- NaTlAs (space group C2/m): TM (remark: doubtful: it includes the strain energy of another functional's geometry) formation energy from the elements -0.17 eV per atom
- CsPbSb (space group P63mc): vdW-DF-C09 (remark: without LO-TO splitting) highest Γ-point phonon frequency 144 cm^-1